We ran GGA-PBEsol on intermetallic Ti2AgCu(110) (P4mm) (4.5 Å film) and found that its N(E) within ~0.2 eV of E_F is 1.286 states/eV per atom.